Within LDA, a two-dimensional (2D) nanosheet of sodium tetrachlorobismuthate (NaBiCl₄) is found to have an E_vac − E_VBM of 7.72 eV.
Within LDA, a sheet of GeSb2Se2Te2 (+3.6% biaxial strain in its plane) (remark: doubtful) is found to have an E_vac − E_VBM of 6.18 eV.
Within r²SCAN, a two-dimensional (2D) nanosheet of SnPt₂S₂Te₃Se (+2.4% uniaxial strain along a shortest lattice vector, other dimensions held) (remark: doubtful) is found to have an E_vac − E_VBM of 5.58 eV.
A two-dimensional (2D) nanosheet of GaGe₂SbS₅ (on the lattice of ScGe2SbS5) was studied in RPBE (remark: doubtful), where its E_vac − E_VBM equals 5.57 eV.
Within PBE+D3(BJ), a two-dimensional (2D) nanosheet of In₂TeSe (remark: doubtful) is found to have an E_vac − E_VBM of 5.31 eV.
A two-dimensional (2D) nanosheet of Mo₄Se₇S was studied in PBE0@PBE (remark: doubtful), where its E_vac − E_VBM equals 5.77 eV.
A two-dimensional (2D) nanosheet of germanium selenide (GeSe) (+1.6% biaxial strain in its plane) was studied in GGA-PBE, where its E_vac − E_VBM equals 4.54 eV.
A two-dimensional (2D) nanosheet of Tl₂Ga₂SSe₃ was studied in r²SCAN (remark: doubtful), where its E_vac − E_VBM equals 6.62 eV.
A sheet of HfSSe was studied in LAK (remark: doubtful), where its E_vac − E_VBM equals 6.35 eV.
Within GGA-PBE, a two-dimensional (2D) nanosheet of ZrSeTe (remark: doubtful) is found to have an E_vac − E_VBM of 5.67 eV.
A two-dimensional (2D) nanosheet of Bi₂InSbTe₆ was studied in rSCAN (remark: doubtful), where its E_vac − E_VBM equals 5.37 eV.
Within MS2, a two-dimensional (2D) nanosheet of SnGeS₄ (+2% uniaxial strain in its plane, at right angles to a shortest lattice vector) is found to have an E_vac − E_VBM of 6.81 eV.
A two-dimensional (2D) nanosheet of indium monoselenide (InSe) was studied in GGA-PBE, where its E_vac − E_VBM equals 5.44 eV.
Within LDA, a sheet of BiCl3 (+1.6% uniaxial strain in its plane, at right angles to a shortest lattice vector) is found to have an E_vac − E_VBM of 7.82 eV.
A two-dimensional (2D) nanosheet of cobalt(II) chloride (CoCl₂) was studied in HSEsol, where its E_vac − E_VBM equals 7.75 eV.
A two-dimensional (2D) nanosheet of gallium(II) sulfide (GaS) (on the lattice of GaSe) was studied in HSE06@PBE, where its E_vac − E_VBM equals 6.55 eV.